Computed values

When R3m InGaZnO4 with B substituted for 6.25% of the Zn atoms (7.7×10²⁰ cm⁻³) (crystal with separate Ga and Zn layers, neutral dopants in a periodic supercell, undoped r2SCAN lattice parameters, Cs site symmetry, without SOC) is calculated with TASK on r²SCAN geometries (remark: not checked against measurements; another form is close in energy, and other methods may prefer it), the Fermi level above the conduction band edge (undoped host with as many electrons in rigid bands) is 0.918 eV and the density of states at the Fermi level (undoped host with as many electrons in rigid bands) is 1.5e+21 per eV per cm³.
We ran TASK on r²SCAN geometries on ZnSe (F-43m) with Br on 3.12% of the Se sites (6.9×10²⁰ cm⁻³) (periodic array of neutral dopants, at the undoped r2SCAN lattice, no spin-orbit coupling) (remark: not checked against measurements; the sampled k-points may miss some valleys) and found that its Fermi level above the conduction band edge is 1.023 eV.
We ran HSE06 on r²SCAN geometries on InGaZnO4 (R3m) containing 1.4×10²¹ cm⁻³ of Y_Zn defects (11.1% of Zn sites) (crystal with Ga and Zn in separate layers, periodic array of neutral dopants, at the undoped r2SCAN lattice, no spin-orbit coupling) (remark: not checked against measurements) and found that its Fermi level above the conduction band edge is 1.348 eV.
When AlP (F-43m) with Se on 6.25% of the P sites (1.5×10²¹ cm⁻³) (periodic array of neutral dopants, at the undoped r2SCAN lattice, no spin-orbit coupling) is calculated with TASK on r²SCAN geometries (remark: not checked against measurements), the Fermi level above the conduction band edge (undoped host with as many electrons in rigid bands) is 0.550 eV and the density of states at the Fermi level (undoped host with as many electrons in rigid bands) is 5.1e+21 per eV per cm³.